Computed values

Within optB88-vdW//rev-vdW-DF2, SiBrCH3* → SiCH3* + Br* on the Si/Ti-terminated C54-TiSi2(131) surface (lattice parameters a < b < c) (remark: not checked against measurements) is found to have a reaction energy at infinite separation of the adsorbed species of -0.97 eV.
The reaction O-H* + O-AlMe2* → (O)2AlMe* + CH4 (later ligand exchange; following O-H* + AlMe3 → O-AlMe2* + CH4; the grafted Al is bonded to two O and one OH of the surface) on (001) surface of monoclinic HfO$_2$, hydroxylated with 7.6 bridging OH per nm² (computational cell spanning 1.06 nm^2) was studied in RPBE//r²SCAN+rVV10 (remark: not checked against measurements), where its ΔE$_{rxn}$,sep at the best site found equals -1.63 eV.
Within RPBE//r²SCAN+rVV10, the reaction O-SiH2(NHtBu)* + HCOOH → O-SiH2(O2CH)* + tBuNH2 (co-reactant's ligand exchange; following O-H* + SiH2(NHtBu)2 → O-SiH2(NHtBu)* + tBuNH2; the grafted Si is bonded to one O of the surface) on OH-terminated α-cristobalite SiO$_2$(101) with 4.9 OH nm⁻² as single silanols (computational cell spanning 1.63 nm^2) (remark: not checked against measurements; the by-product is still bonded) is found to have a ΔE (separated reactants → adsorbed products, before desorption) of 0.15 eV and a gaseous product desorption energy of -0.48 eV.
Within RPBE//rev-vdW-DF2, the surface reaction AlI$_2$(ads) + NiCl$_2$(ads) → AlClI$_2$(ads) + NiCl(ads) on Al-terminated NiAl(100) (remark: this method puts whole depositions too far uphill; an adsorbate has partly split) is found to have a reaction energy at infinite separation of the adsorbed species of -0.25 eV.
Within r²SCAN+rVV10//rev-vdW-DF2, the step NH$_3$* → NH$_2$* + H* on hfac-precovered Ru(0001) (1.3 hfac/nm²) (1.59 nm² cell, hfac: hexafluoroacetylacetonate) (remark: not checked against measurements) is found to have a reaction energy at infinite separation of the adsorbed species of 0.19 eV.
Within r²SCAN+rVV10//rev-vdW-DF2, HCOOH* → HCO* + OH* on C$_6$H$_6$-precovered Mo(321) (1.2 C$_6$H$_6$/nm²) (periodic surface cell of 1.67 square nanometres) (remark: not checked against measurements) is found to have a reaction energy at infinite separation of the adsorbed species of -1.83 eV.
The etch step (*Ge)2(*SiH)Ge• + ClF3(g) → (*Ge)2(*SiH)GeF + ClF2(g) (the dangling bond taking F from ClF3) on Si0.5Ge0.5(100)-(2×1), with one H on each dimer atom (1.22 nm² cell) was studied in rev-vdW-DF2//r²SCAN+rVV10 (remark: not checked against measurements; a structure isn't fully relaxed; one random arrangement of the alloy; other bonds change too), where its ΔE$_{rxn}$ with reactants and products at infinite separation equals -2.65 eV and its desorption energy of the gas-phase product equals 2.15 eV.
Within RPBE//rev-vdW-DF2, decomposition of adsorbed CH$_2$CCHC to adsorbed CH$_2$C and adsorbed CHC on Ir(111) with 3.9 preadsorbed O atoms per nm² (periodic surface cell of 1.03 square nanometres) (remark: not checked against measurements) is found to have a reaction energy at infinite separation of the adsorbed species of 0.48 eV.
CH$_3$CH$_2$CH$_2$CH* → CH$_3$CH$_2$CH$_2$C* + H* on Al/Ru-terminated RuAl(110) was studied in rev-vdW-DF2 (remark: not checked against measurements), where its reaction energy at infinite separation of the adsorbed species equals -0.77 eV.
Hf(CH$_3$)$_2$* dissociation to Hf(CH$_2$)(CH$_3$)* + H* over Si-terminated HfSi(210) (lattice constants b < c < a) was studied in optB88-vdW//rev-vdW-DF2 (remark: this method puts whole depositions too far uphill), where its reaction energy at infinite separation of the adsorbed species equals 0.47 eV.
Within optB88-vdW//rev-vdW-DF2, the reaction SiH$_2$I$_2$* → SiHI$_2$* + H* on Si-terminated IrSi(011) (axes b < a < c) precovered with 7.6 Si per nm² (periodic surface cell of 1.57 square nanometres) (remark: not checked against measurements) is found to have a reaction energy at infinite separation of the adsorbed species of -2.20 eV.
The reaction Ge-Se + H2 → Ge-H + H-Se of one molecule with one Ge-Se bond in GeSe in the amorphous state (single site selected for low E$_{TS}$, d(Ge–Se) = 2.53 Å, θ(Ge–Se–Ge) = 99°, attacked Ge bonded to 2 Se + 1 Ge, leaving Se to 2 Ge) was studied in r²SCAN on r²SCAN+rVV10 geometries (remark: the same calculation in r2SCAN+rVV10 missed its lab check on reaction energies; a learned potential made the glass), where its product-state energy with the free molecule plus empty glass as the zero of energy (negative = more stable) equals 0.81 eV.
the surface reaction CH$_3$N(CH$_3$)CH(O)CHN(CH$_3$)CH$_3$_ads → CH$_3$N(CH$_2$)CHCH(O)N(CH$_3$)CH$_3$_ads + H_ads on single-crystal Co(0001) was studied in r²SCAN+rVV10//rev-vdW-DF2 (remark: not checked against measurements), where its reaction energy at infinite separation of the adsorbed species equals -0.08 eV.
Within rev-vdW-DF2 on r²SCAN+rVV10 geometries, the reaction S-S + CH3OH → S-OCH3 + H-S of one molecule with one S-S bond in GeS$_2$ in the amorphous state (mean value for 3 representative bonds) (remark: the same calculation in r2SCAN+rVV10 missed its lab check on reaction energies; a learned potential made the glass) is found to have a product-state energy with the free molecule plus empty glass as the zero of energy (negative = more stable) of 0.70 eV.
the splitting of SiH$_3$CH$_3$* into CH$_3$* and SiH$_3$* on the silicon-terminated (10$\bar{1}$2) face of TaSi$_2$ already carrying 7.9 adsorbed bromine atoms per square nanometer (periodic surface cell of 1.53 square nanometres) was studied in r²SCAN+rVV10//rev-vdW-DF2 (remark: not checked against measurements; the surface itself rearranges; an adsorbed state may be short-lived; the layer has a lower arrangement that the search missed; may include a further rebuilding of the surface), where its reaction energy at infinite separation of the adsorbed species equals 1.78 eV.
Within optB88-vdW//rev-vdW-DF2, the reaction CHCCH* → CHC* + CH* on Rh(100) (remark: not checked against measurements) is found to have a reaction energy at infinite separation of the adsorbed species of -0.63 eV.
Within RPBE//rev-vdW-DF2, the reaction PtO(Cp)* → PtO* + (Cp)* on Pt(111) (remark: this method puts whole depositions too far uphill; an adsorbate's ring lies on the surface, and has nearly left its metal) is found to have a reaction energy at infinite separation of the adsorbed species of -0.60 eV.
The reaction CH2* → CH* + H* (decomposition of an adsorbed fragment; the group's H moves to a surface Ge atom that is two bonds from its site) bridging the two atoms of one dimer (Ge and Ge) on otherwise clean Ge(001)-2×1 (2.56 nm² cell) was studied in rev-vdW-DF2//r²SCAN+rVV10 (remark: not checked against measurements; other bonds change too; the initial surface has a lower form; the surface rearranged as it relaxed), where its reaction energy equals 1.22 eV.
Within r²SCAN+rVV10//rev-vdW-DF2, the reaction SiIOC(CH3)(CHC(CH3)(O))* → SiOC(CH3)(CHC(CH3)(O))* + I* on Sc/Si-terminated ScSi(010) (axes c < a < b) (remark: not checked against measurements) is found to have a reaction energy at infinite separation of the adsorbed species of -1.00 eV.
Within rev-vdW-DF2, the reaction Cu(cyclo[CCHCHCHCH])* → Cu* + cyclo[CCHCHCHCH]* on Al/Cu-terminated θ-CuAl2(101) (remark: this method puts whole depositions too far uphill) is found to have a reaction energy at infinite separation of the adsorbed species of -0.14 eV.
Within r²SCAN+rVV10, the ligand transfer O* + SF4 → O-SF3* + F*, which hands F to a top Sc atom (originally bonded to 5 O) on clean bixbyite Sc$_2$O$_3$(111) (in-plane supercell area: 1.67 nm2) (remark: not checked against measurements; the ligand ends on another atom) is found to have an energy change from the separated reactants to the product of -1.91 eV and a reaction energy ΔE = E(product) − E(separated reactants), most favorable site found of -2.72 eV.
The reaction O-H* + O-La(OH)2* → (O)2La(OH)* + H2O (condensation; following O-H* + LaCp3 → O-La(C5H5)2* + CpH and then O-La(C5H5)2* + H2O → O-La(C5H5)(OH)* + CpH and then O-La(C5H5)(OH)* + H2O → O-La(OH)2* + CpH; the grafted La is bonded to one O and two OH of the surface) on hydroxylated α-Al2O3(0001), with 15.3 bridging OH per nm² (1.37 nm² cell) was studied in rev-vdW-DF2//r²SCAN+rVV10 (remark: not checked against measurements), where its ΔE$_{rxn}$ (to separated products) equals 1.49 eV, its ΔE$_{rxn}$,sep at the best site found equals 1.28 eV, its ΔE to the adsorbed products (before desorption) equals 0.49 eV and its gaseous product desorption energy equals 1.00 eV.
Within PBE0-D3(BJ) on r²SCAN+rVV10 geometries, the reaction Si-C + HCl → Si-Cl + H-C of one molecule with one Si-C bond in SiCO glass without hydrogen (carbon content 9 at.%, represented by Si$_{42}$C$_{10}$O$_{64}$) (scission of one typical 1.89 Å bond, first shell of attacked Si: 2 O + 2 C, of departing C: 4 Si, Si–C–Si angles involving this bond 84°, 103° and 112°) (remark: the same calculation in r2SCAN+rVV10 missed its lab check on reaction energies; the glass is a bond-switching model; other bonds change too) is found to have a product-state energy with the free molecule plus empty glass as the zero of energy (negative = more stable) of 1.84 eV.
Within RPBE//rev-vdW-DF2, the elementary step SiH$_2$I$_2$(ads) → SiH$_2$I(ads) + I(ads) on NiSi(111) terminated by both Ni and Si, at a 1-dimethylamino-2-propoxide precoverage of 1.9 nm⁻² (1.54 nm² cell, dmap: 1-dimethylamino-2-propoxide) (remark: not checked against measurements; the layer has a lower arrangement that the search missed) is found to have a reaction energy at infinite separation of the adsorbed species of -2.37 eV.